First-principles data

| compound | space group | system | method | remark | result |
|---|---|---|---|---|---|
| Ru(101̄1) carrying a 1,3-cyclohexadiene adlayer | - | 0.93 nm² cell, chd: 1,3-cyclohexadiene | RPBE//rev-vdW-DF2 | not checked against measurements | average E_ads at 2.2 adsorbates/nm², negative for exothermic adsorption -0.58 eV; average E_ads at 3.2 adsorbates/nm², negative for exothermic adsorption -0.17 eV |
| Ruddlesden-Popper Ca3Ti2O7 | - | stress-free, space group Cmc21, the ideal Ruddlesden-Popper cell's axes a ≤ b, single domain at 0 K and fixed strain | PBEsol | the same calculation in r2SCAN+rVV10 missed its lab check; the cell is polar, so this may be a frozen ferroelectric's response | b-axis large-signal dielectric constant κ for a ±1 MV/cm field swing 101; ΔP_b at 1 MV/cm (stiffer polarity) 6.12 μC cm⁻²; W_st (1 MV/cm, E ∥ b, stiffer sense) 2.80 J/cm³; change in polarization on applying 1 MV/cm along the softer of the ±b directions 11.55 μC cm⁻²; energy-storage density W at E = 1 MV/cm (E ∥ b, softer polarity) 6.32 J/cm³ |
| BeSe (beryllium selenide) | F4̄3m | glide on (111) with slip vector 1/2[11̄0], in the shuffle set | LDA on r2SCAN geometries | not checked against measurements | γ_usf with in-plane atomic positions held fixed and relaxation along the plane normal 1409 mJ/m² |
| antipolar orthorhombic (Pbca) ZrO2 with Al on 3.12% of the cation sites and Ta on 3.12% of the cation sites | - | stress-free, one quasi-random Zr30AlTaO64 cell | r2SCAN+rVV10 | - | volume/cation 33.32 Å^3 |
| gas-phase reaction VEt4 + H2O → VEt3(OH) + C2H6 | - | - | ωB97M(2)//PBE0-D3(BJ) | not checked against measurements; the barrier from the reactants' complex may be much higher | enthalpy of activation, ΔH‡, at T = 298 K for a single step, with separated reactants as the zero of enthalpy 27.3 kJ/mol |
| aqueous cleavage of the Al-O bond of Al(OH)2(H2O)-OSi(OH)3 (a cluster model of a silicate of Al) by acetic acid | - | 3 further explicit waters, etchant at 1 mol/L, a path on which the metal first binds the new group | LC-ωPBE-D3(BJ)/SMD//B3LYP-D4 | this method missed its lab check; includes the metal's uptake of water; the metal may hold too few waters; forms with a further bridge, which can be much lower, were left out | ΔG(separated reactants → reactant complex) at 25 °C -15.5 kJ/mol; ΔG of TS1 for Al-O bond formation at 25 °C with respect to the separate reactants -5.0 kJ/mol; Gibbs free energy of the first intermediate (bond intact, new non-water ligand on the metal) relative to the separated reactants at 25 °C -17.4 kJ/mol; ΔG‡(TS2, H transfer) measured from the separated reactants at 25 °C -2.2 kJ/mol; relative free energy of the bond-intact second intermediate bearing a new non-aqua ligand on the metal (25 °C, sum of isolated reactants set to zero) -1.5 kJ/mol; G(TS3, Al-O breaking) − ΣG(isolated reactants) at 25 °C 19.2 kJ/mol |
| gas-phase dissociative ionization e⁻ + SiH2(OiPr) → SiH2 + OiPr⁺ (rearranged) + 2 e⁻ | - | - | ωB97M-V//ωB97X-D3(BJ) | not checked against measurements | thermodynamic energy threshold E_thr at 0 K 9.20 eV |
| N on O's site in amorphous InGaZnO4 (cooled at 3 K/ps) | - | at an O site originally bonded to Ga at 1.85 Å, Zn at 2.03 Å, Zn at 2.07 Å, Zn at 2.09 Å, Fermi level at the conduction band minimum, against ½N2 and ½O2 | DD-PBE0 | a learned potential made the glass; not checked against measurements, and a related check on crystals missed; a single hole may be bound too weakly; one site in one model; includes a lasting rearrangement of the glass | energy required to form the defect in charge state 0 4.68 eV |
| a-In–Ga–Zn–O with cation ratio In:Ga:Zn = 4:2:3 | - | Ga atom (bonded to 4 O; 2.98 Å from the defect) at interstitial H (charge -1; as a hydroxyl; nearest metals Ga at 2.4 Å, Zn at 2.6 Å, Zn at 2.8 Å, In at 2.9 Å and Ga at 3.0 Å) | HSE06 on r2SCAN geometries | such values missed their lab check; a learned potential made the glass; metals trap two of the electrons, and in HSE06 such forms are almost never as stable as charge +1 | ⁷¹Ga C_Q -9.4 MHz |
| TaCl5 adsorbed on Si(110), with one H on each top Si atom | - | coverage 0.80 per nm², intact | r2SCAN+rVV10 | - | Bader charge on the adsorbate (net, positive for electron loss) -0.07 e; vacuum level shift ΔE_vac due to adsorption 0.09 eV |
| β-trisilicon tetranitride | P6₃/m | P_Si-B_Si pair, charge -1, spin 1/2, about C1 symmetry, nucleus: N with 1 P at 1.72 Å and 2 Si at 1.74 to 1.75 Å, 1.72 Å from the atom with the most spin | HSE06 | this charge is never the stable one | principal component of A(¹⁴N) with the smallest absolute value 23.5 MHz; ¹⁴N principal hyperfine coupling constant (middle by magnitude) 23.5 MHz; largest-magnitude principal value of the ¹⁴N hyperfine tensor 32.9 MHz; part of the ¹⁴N hyperfine constant a_iso due to core-electron spin polarization -2.33 MHz |
| gas-phase reaction MoCl5I → MoCl5 + I | - | - | ωB97M-V//PBE0-D3(BJ) | unsure, as CCSD(T) disagrees | bond dissociation enthalpy, ΔH_298 -56.1 kJ/mol; ΔG (298 K, 1 bar) -97 kJ/mol; ΔG (500 K, 1 bar) -125 kJ/mol; ΔG (700 K, 1 bar) -154 kJ/mol |
| perovskite CaZrO3 | - | (001) film at +1% biaxial strain, space group P21/m, pseudocubic axes a ≤ b | PBEsol on r2SCAN+rVV10 geometries | not checked against measurements | average calcium Born charge along a 2.45 e; average Ca Born charge Z* parallel to b 2.35 e; mean calcium Born dynamical charge along c 2.44 e; average zirconium Born charge along a 5.82 e; average Zr Born charge Z* parallel to b 5.73 e; mean zirconium Born dynamical charge along c 5.89 e |
| the gas-phase silylation Si(OCH3)4 + SiH4 → CH3OSi(OCH3)(SiH3)OCH3 + CH3OH | - | - | transition-state theory with Eckart tunneling on ωB97M-V//ωB97X-D3(BJ) | not checked against measurements | log₁₀ of the second-order rate constant (cm³ molecule⁻¹ s⁻¹) in the infinite-pressure limit at 100 °C -49.7; log₁₀ of the second-order rate constant (cm³ molecule⁻¹ s⁻¹) in the infinite-pressure limit at 200 °C -41.9; log₁₀ of the second-order rate constant (cm³ molecule⁻¹ s⁻¹) in the infinite-pressure limit at 300 °C -36.8; log₁₀ of the second-order rate constant (cm³ molecule⁻¹ s⁻¹) in the infinite-pressure limit at 400 °C -33.1 |
| MgO (magnesium monoxide) | Fm3̄m | P_O defect, neutral, 1 unpaired electron, 1e20 defects/cm³ | HSE06 (partly with r2SCAN force constants) + T-matrix and Boltzmann transport | the same calculation in r2SCAN missed its lab check; leaves out scattering by the defect's spin or reorientation; the change in the bonds probably reaches beyond the atoms calculated | mean phonon relaxation rate due to defect scattering at 2 THz 1.9 ns⁻¹; mean phonon relaxation rate due to defect scattering at 3 THz 13 ns⁻¹; mean phonon relaxation rate due to defect scattering at 4 THz 63 ns⁻¹; mean phonon relaxation rate due to defect scattering at 6 THz 360 ns⁻¹; mean phonon relaxation rate due to defect scattering at 8 THz 210 ns⁻¹; mean phonon relaxation rate due to defect scattering at 12 THz 250 ns⁻¹ |
| perovskite SrTiO3 with 2 Gd for Sr and 1 Sr vacancy in 4 formula units | - | lowest arrangement found, stress-free, space group Pm | r2SCAN+rVV10 | not checked against measurements | average length of the bonds to gadolinium 2.415 Å; shortest Gd–ligand distance 2.318 Å; CN_eff(Gd) 8; maximum Gd displacement from the ideal position 0.34 Å; average length of the bonds to strontium 2.618 Å; shortest Sr–ligand distance 2.424 Å |
| Ge–Ge bond scission in the Ge model cluster GeH(GeH₃)F–GeH₃ by F⁻(aq) | - | 3 further explicit waters, etchant at 1 mol/L, associative path | ωB97M-V/C-PCM//B3LYP-D4 | this method missed its lab check | ΔG(separated reactants → reactant complex) at 25 °C 47.4 kJ/mol; ΔG of the first intermediate (adduct) vs. separated reactants at 25 °C 13.1 kJ/mol; ΔG(TS3, H transfer) vs. separated reactants at 25 °C 110.4 kJ/mol; product-complex free energy at 25 °C, referenced to the free reactants 5.3 kJ/mol |
| MoSi₂(101̄1) surface reaction SiHBr₂* → SiHBr* + Br* (hexagonal crystal structure, Si-terminated slab) | - | - | r2SCAN+rVV10//rev-vdW-DF2 | not checked against measurements; the surface itself rearranges | reaction energy for separately adsorbed reactants and products -0.81 eV |
| polar orthorhombic (Pca21) Hf₀.₅Zr₀.₅O₂ with Gd on 6.25% of the cation sites and compensating vacancies on 1.56% of the O sites | - | (001) film at -2% biaxial strain, one quasi-random Hf15Zr15Gd2O63 cell, uniform polarization reversal through the tetragonal structure | HSE06 on r2SCAN+rVV10 geometries | 4f levels left out | theoretical energy band gap (at the transition state) 5.18 eV |
| gaseous MoCl4(NMe2) | - | name: tetrachloro(dimethylamido)molybdenum | ωB97M-V//ωB97X-D3(BJ) | not checked against measurements | vertical IP 8.79 eV; adiabatic IE 8.53 eV; EA_v 3.46 eV; adiabatic EA 3.76 eV; VDE (anion) 3.93 eV |
| bare monoclinic HfO2(-111) | - | ordered monolayer of the amine C10H6F17N (R-NH2 → RNH2*, R = 1H,1H,2H,2H-perfluorodecyl), 2.29 molecules per nm², 1 per cell | rev-vdW-DF2 | not checked against measurements | energy change per molecule on reaction of the gas with the uncoated surface (negative if energy is released) -2.11 eV; SAM formation energy per area vs the unfunctionalized surface and gas-phase precursor (favorable when negative) -4.8 eV/nm² |
| N vacancy near the Si₃N₄/polar-Al₀.₂₅Ga₀.₇₅N interfaces | - | 4.0 Å into the amorphous Si3N4 from interface 2, the N face, (000-1), of Al0.25Ga0.75N against Si3N4, at a site bonded to 3 Si | HSE06 | one site in one model | net spin polarization N↑ − N↓ in charge state +3 0.00 μ_B; shortest Si-Si distance across the vacancy in charge state +3 2.96 Å |
| cleavage of the Si–N bond by H₃PO₄ in water for the Si(CH₃)₃-NHSiH₃ cluster model of SiCN | - | 3 further explicit waters, etchant at 1 mol/L, direct path with no adduct | ωB97M-V/SMD//B3LYP-D4 | this method missed its lab check; ωB97M-V's Si-N barriers are far below those from measured etch rates | gas-phase electronic contribution to ΔG‡ at 25 °C 7.8 kJ/mol; solvation contribution to the Gibbs free energy of activation (implicit solvent, 25 °C) -38.6 kJ/mol; vibrational zero-point term in the activation Gibbs energy at T = 25 °C 18.3 kJ/mol; thermal enthalpy part of the Gibbs energy barrier at 25 °C -2.9 kJ/mol; entropic contribution (−TΔS‡) to the Gibbs free energy of activation at 25 °C 61.5 kJ/mol |
| gas-phase dissociative ionization e⁻ + CoCp(CO)(PH3) → CoCp(PH3) + CO⁺ + 2 e⁻ | - | - | B2GP-PLYP-D3(BJ)//ωB97X-D3(BJ) | not checked against measurements; the double hybrid and the other functionals disagree | thermodynamic energy threshold E_thr at 0 K 16.48 eV |
| clean (0001) facet of Co | - | full inhibitor layer of acetic acid (bound by AcOH → C2H3O2* + ½ H2), 1.47 nm² cell, 6.8 molecules per nm² | r2SCAN+rVV10 | - | mean interatomic distance of the O-Co bonds to the surface 2.07 Å; mean fragment charge (Bader) for the largest adsorbed piece of a molecule -0.67 e; change in surface dipole moment per simulation cell from the uninhibited surface (positive when its positive end faces outward) 1.81 e Å |
| borophosphosilicate glass with a 3:2:14 molar ratio of boron to phosphorus to silicon (model composition Si₂₈B₆P₄O₇₅) | - | one HF molecule, at one cell's lowest site, centred 2.08 Å from the nearest atom of the undisturbed glass, closest contact H to O 1.31 Å | r2SCAN on r2SCAN+rVV10 geometries | not checked against measurements; the glass is a bond-switching model; for the intact gas, which may also react with the glass | incorporation energy E_inc (free-gas reference, negative means bound) -0.61 eV |
| Ge vacancy near the interface of SiO2 on relaxed Si0.75Ge0.25(001) | - | 7.9 Å into the Si0.75Ge0.25 from interface 1, at a site bonded to 1 Ge + 3 Si | HSE06 | one site in one model; not converged with the cell's size; this method missed its lab check; includes rebonding | vertical CTL from q = -1 to q = -2 with respect to the Si₀.₇₅Ge₀.₂₅ VBM 1.06 eV; relaxation energy after the vertical transition from charge -1 to -2 0.26 eV; vertical CTL from q = -2 to q = -1 with respect to the Si₀.₇₅Ge₀.₂₅ VBM 0.54 eV; relaxation energy after the vertical transition from charge -2 to -1 0.27 eV; configuration-coordinate difference ΔQ between the -1 and -2 charge states 3.6 amu^½ Å |
| LiCu₂P₂ | I4/mmm | r2SCAN structure | HSE06 + Boltzmann transport with a constant mean free path | the same calculation in r2SCAN missed its lab check | effective carrier density derived from the magnitude of the averaged Hall coefficient at 295 K 2.70 ×10²² cm⁻³; Hall mobility at 295 K divided by the mean free path in nm 1.34 cm2/V·s |
| neutral H atom interacting with a neutral In atom in vacuum | - | lowest electronic state found, head-on collision, by centre-of-mass energy | scalar-relativistic CCSD(T) | not checked against measurements | r_min(E = 1 eV) 1.229 Å; r_min(E = 3 eV) 1.143 Å; r_min(E = 10 eV) 0.968 Å; r_min(E = 30 eV) 0.752 Å; r_min(E = 100 eV) 0.521 Å; r_min(E = 300 eV) 0.3526 Å |
| P-4m2 Si₃Ge with 6.25% of the Ge atoms replaced by P (7.5×10²⁰ cm⁻³) | - | ordered alloy, periodic array of neutral dopants, at the undoped r2SCAN lattice, no spin-orbit coupling | HSE06 on r2SCAN geometries | this method missed its lab check | theoretical doping-induced change in the separation of the host-like conduction and valence band edges -0.043 eV |
| hydroxylated (0001) surface of α-Al₂O₃ with a bridging OH density of 15.3 nm⁻² | - | reaction O-H* + O-Hf(NEtMe)3* → (O)2Hf(NEtMe)2* + HNEtMe (later ligand exchange; following O-H* + Hf(NEtMe)4 → O-Hf(NEtMe)3* + HNEtMe; the grafted Hf is bonded to one O and two OH of the surface), 1.37 nm² cell | r2SCAN+rVV10 | - | d(H–N) at the TS (bond formed) 1.46 Å; d(O–H) at the TS (bond cleaved) 1.11 Å; d(Hf–N) at the TS (bond cleaved) 2.27 Å; ν_i(TS), lower bound 236 cm^-1 |
| α-gallium sesquioxide | - | Al_Ga defect | r2SCAN with HSE06 band edges + a polaron self-interaction correction | such peaks were too low in GaN | luminescence band maximum for radiative capture of an electron by the defect with charge +1 2.54 eV |